| Formula | Space group | Theory | Result | observed |
|---|---|---|---|---|
| NbFe$_4$P$_2$ | P4$_2$/mnm | r2SCAN | net magnetic moment μ 1.25 μ_B/atom | - |
| TlUCl$_4$ | C2/c | r²SCAN+U | mean Bader atomic volume of thallium 31.8 Å^3; mean Bader atomic volume of uranium 20.1 Å^3; mean Bader atomic volume of chlorine 30.8 Å^3 | - |
| Zr$_8$Ga$_4$CN$_3$ | P-3m1 | r2SCAN | compression modulus 150 GPa | - |
| MnSc$_2$TeO$_8$ | Cmmm | r²SCAN+U shifted to the HSE06 gap | n$_a$(589 nm) 2.28; refractive index along the b axis at 589 nm 2.09; refractive index n$_c$ at 589 nm 2.41 | - |
| CaY$_2$Co | C2/m | r2SCAN | mean Bader atomic volume of calcium 22.5 Å^3; mean Bader atomic volume of yttrium 31.0 Å^3; mean Bader atomic volume of cobalt 31.9 Å^3 | - |
| La2FeSbO7 | Imma | r²SCAN+U | mean Bader atomic volume of lanthanum 17.8 Å^3; mean Bader atomic volume of iron 8.1 Å^3; mean Bader atomic volume of antimony 9.2 Å^3; mean Bader atomic volume of oxygen 13.6 Å^3 | - |
| Cs3Gd2Cl9 | P-3m1 | r²SCAN+rVV10 shifted to the HSE06 gap | ordinary refractive index at 589 nm 1.71; refractive index n$_c$ at 589 nm 1.70 | - |
| RbK₂BiCl₆ | R3, no. 146 | r²SCAN+rVV10 | occupation n_6p per Bi atom 1.8; occupation n_3p per Cl atom 5.6; centroid of the occupied Cl 3p PDOS (E$_{VBM}$ = 0) -1.26 eV | - |
| Ba$_2$Sr | Immm | r2SCAN | volume-normalized absorption cross section of a small nanosphere in water (400–700 nm) 49 μm²/μm³; volume-normalized absorption cross section of a small nanosphere in water (700–1350 nm) 10 μm²/μm³ | - |
| Li2SO4 | Cmcm | r2SCAN | first-order pressure coefficient of the electronic gap 87.2 meV/GPa; calculated volumetric deformation potential of the energy gap -5.39 eV; calculated V(∂E$_g$^dir/∂V) -5.98 eV; K 61.8 GPa | Li2SO4 (fcc, Fm-3m): bulk modulus 19.7 GPa (single crystal, 920 K, from elastic constants, Brillouin scattering) |
| YMgFe4 | F-43m | r²SCAN + spin-orbit coupling | spin magnetization 1.12 T | - |
| Fe3Co5 | Cmmm | r2SCAN | ΔH$_f$ -0.15 eV per atom | - |
| Tl$_3$TiF$_6$ | Immm | r²SCAN+U shifted to the HSE06 gap | long-wavelength limit of the optical refractive index n$_∞$ 1.78; ε$_∞$ 3.15; refractive index at 589 nm 1.83; double refraction at long wavelengths 0.052; birefringence at 589 nm 0.083; E$_{onset}$ (direct absorption, α = 1/μm) 5.36 eV | - |
| Ba$_2$MgAg$_4$In$_3$ | P-4m2 | r2SCAN | interband part of Im ε(ω) at a photon energy of 0.5 eV 60; interband part of Im ε(ω) at a photon energy of 0.75 eV 42; interband part of Im ε(ω) at a photon energy of 1 eV 35; interband part of Im ε(ω) at a photon energy of 1.25 eV 26; interband part of Im ε(ω) at a photon energy of 1.5 eV 21; interband part of Im ε(ω) at a photon energy of 2 eV 13 | - |
| Y$_6$Ir$_5$Zn | Immm | r2SCAN | bulk resistivity times mean free path along the axis where the product is largest 19.1 ×10⁻¹⁶ Ω m² | - |
| SrV$_2$SbO$_8$ | C2/m | r²SCAN+U | 46 component of the elastic stiffness tensor in Voigt notation -9.6 GPa | - |